DFT results

formula & space group & system & functional & remark & highest zone-center phonon [cm⁻¹] \\
\hline
hexagonal rhenium & P63/mmc & uniaxially strained by +2% along [0001] & EAM (force field) & without LO-TO splitting & 237 \\